Computed values

crystal; space group; case; theory; result
Y4BSeS2; Imma; Imma order with 62% unlike pairs; PBEsol; calculated band gap 0.00 eV
PbInCo2Ir2Hf2; P-4m2, tetragonal; -; PBEsol; magnetic moment 0.35 μB/atom
Al2InN2As; P3m1, trigonal; in the unit cell of GaAl2N2As; r2SCAN; "extinction coefficient at 589 nm 2.136; refractive index at 193 nm 1.704; extinction coefficient at 193 nm 1.582"
Co3MoSi2; P4/mmm, tetragonal; in the unit cell of MoRu3Si2; r2SCAN; "transverse speed of sound in a polycrystal 2.649 km/s; elastic Debye temperature 373.7 K"